1. amorphous InGaZnO4 of low density (4.75 g/cm³), H atom (neighbours Ga at 1.57 Å (which has 3 O); nearest O at 2.73 and 2.86 Å) at an O vacancy holding one H (charge +1; as H on metal; the missing O was bonded to 2 In and 1 Ga; nearest metals Ga at 1.7 Å, In at 2.1 Å, Zn at 3.3 Å, In at 3.4 Å and In at 3.6 Å): HSE06 on r2SCAN geometries (remark: such values missed their lab check, which had only other elements; a learned potential made the glass; includes a lasting rearrangement of the glass) C_Q (e²qQ/h) of ²H 0.071 MHz, EFG asymmetry parameter η 0.06